DFT results

r²SCAN run on Sc3MoO6 (R-3) finished: shear modulus = 71 GPa, Young's modulus = 190 GPa
HSEsol run on SrBi2O6 (P-31m) finished: theoretical band gap = 3.00 eV; vs lab value: optical gap = 2.0 eV (diffuse reflectance)
r²SCAN run on FePd15Se32 (001) surface (No. 2) finished: surface energy = 0.51 J/m2
r²SCAN run on YFe2Ge2 (103) surface (No. 139) (remark: on (103), O next to Y, H to Ge and Y) finished: barrier to splitting adsorbed H2O in r2SCAN = 0.74 eV, energy of H2O's fragments side by side in r2SCAN = -0.70 eV, transition-state energy for splitting H2O in r2SCAN = -0.089 eV
the study of doping limits (r2SCAN+rVV10, against HSE06's band edges) run on MgAl2GeN4 (No. 121) finished: n-type doping limit below the conduction-band bottom = 1.56 eV, p-type doping limit above the valence-band top = 2.06 eV, lower doping limit = 1.56 eV
r2SCAN+U run on Li5Fe3Ti2O10 (No. 2) finished: net magnetic moment = 0.00 μB/atom
HSE run on ZnZrN2 (I41/amd) finished: theoretical least direct gap = 2.50 eV, theoretical band gap with spin-orbit coupling = 1.73 eV
r²SCAN run on Y5Ga3 (P63/mcm) finished: formation energy = -0.59 eV/atom
HSE run on LiHC2O2 (P-1) finished: theoretical least direct gap = 4.52 eV
r2SCANh run on Sr24TiGe7O40 (Imm2) finished: volume = 14.8 Å³/atom
HSE run on ZrSn2S4 (No. 55) finished: theoretical band gap = 1.48 eV
r²SCAN run on Pt2SnSb2Te (No. 4), neutral Sb vacancy, Sb-rich regime finished: formation energy = 1.79 eV
r²SCAN run on Cu3Be (P4/mmm) finished: shear modulus = 62 GPa, Young's modulus = 165 GPa
r2SCAN+rVV10 run on PdGeSb (No. 61) finished: bulk modulus = 109 GPa
r²SCAN run on Cu3Au4In (101) surface (No. 139) finished: surface energy = 0.99 J/m2
r²SCAN run on Y2In3 (No. 127) finished: formation energy = -0.60 eV/atom